DFT results

Ca on Ga's site next to Mn on Ga's site in wurtzite GaN (P63mc) (charge +1, spin 1, about Cs symmetry, nucleus: Ga with 4 N at 1.91 to 2.02 Å, 3.25 Å from the atom with the most spin, mean of 2 alike) was studied in HSE (remark: the isotropic part lacks core polarization), where its smallest-magnitude principal value of the ⁶⁹Ga hyperfine tensor equals 22.4 MHz, its intermediate-magnitude principal value of the ⁶⁹Ga hyperfine tensor equals 22.7 MHz and its ⁶⁹Ga A-tensor eigenvalue of largest magnitude equals 28.7 MHz.
Within HSE, a manganese substitutional on gallium in monoclinic Ga2O3 (charge -1, spin 5/2, on the Ga site with 6 O at a mean 2.00 Å, about Cs symmetry, nucleus: Ga with 4 O at 1.80 to 1.87 Å, 3.37 Å from the atom with the most spin, mean of 2 alike) (remark: the isotropic part lacks core polarization) is found to have a smallest-magnitude principal value of the ⁶⁹Ga hyperfine tensor of 7.85 MHz, an intermediate-magnitude principal value of the ⁶⁹Ga hyperfine tensor of 8.43 MHz and a ⁶⁹Ga A-tensor eigenvalue of largest magnitude of 9.65 MHz.